Within PET-OMAD-S (machine-learned potential), Hg₆S₃Te₂Se [#157] is found to have a c44 of 9.76 GPa, a Poisson's ratio (Voigt–Reuss–Hill average) of 0.383, a longitudinal wave velocity of the polycrystalline aggregate of 2.873 km/s, a transverse sound velocity v_t of the polycrystalline aggregate of 1.252 km/s and a Debye temperature Θ_D from the average sound velocity of 137.2 K.
Within GFN1-xTB (tight binding), rock-salt germanium carbide is found to have a c44 of 114.8 GPa, a Poisson's ratio (Voigt–Reuss–Hill average) of 0.233, a longitudinal wave velocity of the polycrystalline aggregate of 6.809 km/s, a transverse sound velocity v_t of the polycrystalline aggregate of 4.017 km/s and a Debye temperature Θ_D from the average sound velocity of 602.5 K.
Experiment gives TiN (Fm-3m) a C44 of 163 GPa (cubic), a Poisson's ratio of 0.19 (polycrystal, 298 K), a longitudinal speed of sound of 9.4 km/s (Brillouin scattering), a transverse speed of sound of 5.72 km/s (Brillouin scattering) and a Debye temperature of 636 K (B1, calorimetric, computed per mole of metal atoms, not per mole of all atoms, low-temperature specific heat). osbornite (titanium(III) nitride) was studied in DFT-PBEsol, where its c44 equals 172.6 GPa, its Poisson's ratio (Voigt–Reuss–Hill average) equals 0.226, its longitudinal wave velocity of the polycrystalline aggregate equals 10.23 km/s, its transverse sound velocity v_t of the polycrystalline aggregate equals 6.089 km/s and its Debye temperature Θ_D from the average sound velocity equals 953.5 K.
Within PET-OMat-S (machine-learned potential), CrRu₄NbN₆ [#164] is found to have a c44 of 68.81 GPa, a Poisson's ratio (Voigt–Reuss–Hill average) of 0.383, a longitudinal wave velocity of the polycrystalline aggregate of 6.443 km/s, a transverse sound velocity v_t of the polycrystalline aggregate of 2.808 km/s and a Debye temperature Θ_D from the average sound velocity of 442.0 K.